Calculated properties

Formula & Case & Theory & Remark & Result \\
\hline
CuInP₂Se₆ (monolayer, CuInP₂S₆-type) & +1% isotropic in-plane strain, structural relaxation from a polar state, polarization directed upward & r2SCAN+rVV10 & not checked against measurements & d_min(In–Se) for In with CN = 6 2.72 Å; longest In–Se contact around In in 6-fold coordination 2.87 Å; Cu–Se distance at Cu with 3 neighbours 2.35 Å \\
one In atom on free-standing monolayer 1H-WSe2 with two neighbouring Se vacancies in the upper face & where it lands from above & r2SCAN+rVV10 & - & shortest In-Se distance 3.22 Å \\